{"compound": "Hf9Mo4Si", "space_group": "P63/mmc", "system": "(10-11) surface, ending in Mo over Hf and, on the other side, ending in Hf over 2 Mo", "method": "DFT-r2SCAN", "mean surface energy [J/m²]": 2.34, "mean tensile surface stress averaged over directions [N/m]": 2.0}